monoclinic HfO2 in P21/c, P_Hf center, total magnetic moment 1 μB for q = 0 and 0 μB for q = -1 by DD-r2SCAN (remark: one charge is never the lowest (negative U); the host also self-traps holes; such barriers missed their lab check, and real ones can be far lower) -> classical hole trapping barrier from configuration-coordinate potential energy curves, defect charge -1 before capture 0.98 eV, Marcus activation energy for hole capture by the defect in charge state -1 0.60 eV
TaN in P-6m2, free-standing 0.73 nm diameter [10-10] nanowire, 20 atoms per repeat, as Ta10N10 by r²SCAN (remark: magnetic here, unlike the bulk, perhaps spuriously) -> smeared DOS at E_F (Fermi level inside the gap) 0.0236 states/(eV atom)
gaseous CF2BrCF2Br, name: 1,2-dibromotetrafluoroethane by ωB97M-V//ωB97X-D3(BJ) (remark: not checked against measurements) -> adiabatic electron affinity 1.22 eV, E(neutral) − E(anion) at the anion's equilibrium geometry 3.06 eV
bixbyite In2O3 in Ia-3, Bi_In center, minimum-energy configuration at every charge state by r²SCAN (remark: the supercell may bias an open shell's anisotropy; not checked against measurements) -> (dE_f/dε_∥)_min over orientations, (001) biaxial strain, tension positive, q = +1, E_F = E_VBM -74 meV/%, biaxial strain coefficient of the defect formation energy ((001) plane, tensile positive), highest value over all orientations, charge state +1, Fermi energy at the valence-band edge -70 meV/%, strain derivative of the defect formation energy for uniaxial stress along [110] (tensile strain positive), charge state +1, E_F at the VBM, minimum over defect orientations -29 meV/%, max. dE_f/dε over orientations (uniaxial stress ∥ [110], tensile ε > 0, q = +1, E_F = E_VBM) -18 meV/%